Task: estimate the r²SCAN+U result for K4Mn2O7 in C2/m, no. 12.
Answer: nearest neighbours (Mn–O) 1.66 Å and nearest neighbours (K–O) 2.56 Å

Q: What does r2SCAN give for K3NaRu2O8 in C2/c?
A: The distance to the next valence band of its spin is 0.00 eV.

Task: estimate the r2SCAN result for Y2Cu2O2SeS in P4mm, no. 99.
Answer: distance to the next valence band 0.00 eV

Task: estimate the r²SCAN+U+rVV10 result for NaCaVCl6 in P-31c, no. 163.
Answer: volume 25 Å³/atom

Task: estimate the r2SCAN result for WNi6Pt5 in Immm.
Answer: sizes of spin moments (with spin-orbit coupling, Ni) 0.37 μB and net spin moment (with spin-orbit coupling) 2.65 μB per formula unit

Q: What does r2SCAN give for CoRuZnGa in I-4m2, no. 119?
A: The field gradient Vzz (Co) is -4.08 ×10²¹ V/m², the field gradient's asymmetry (Co) is 0.00, the quadrupole coupling size (Co) is 41.5 MHz, the highest NQR line (Co) is 8.89 MHz, the field gradient Vzz (Ru) is 1.28 ×10²¹ V/m² and the field gradient's asymmetry (Ru) is 0.00.

Q: What does r²SCAN+rVV10 give for BiCdSe2Br in C2/m, no. 12?
A: The mean Bader charge (Bi) is 1.18 e, the mean Bader charge (Cd) is 0.95 e, the mean Bader charge (Se) is -0.76 e and the mean Bader charge (Br) is -0.62 e.

Task: estimate the r2SCAN result for CaPdAl in Pbcm, no. 57.
Answer: reflectance (450 nm) 56 %, reflectance (550 nm) 58 %, reflectance (633 nm) 60 % and reflectance (650 nm) 61 %